First-principles data

RPBE//rev-vdW-DF2 gives the reaction Ru(EtCp)(dmpd)* → Ru(EtCp)* + dmpd* on Ru(0001) precovered with 0.6 dmpd per nm² (1.59 nm² cell, dmpd: 2,4-dimethylpentadienyl) (remark: the path may rise further; only an estimate, as no saddle converged; further bonds break past the saddle; the reactant is unbound in this method, so this means little) a transition-state energy relative to the adsorbed reactant of 1.37 eV.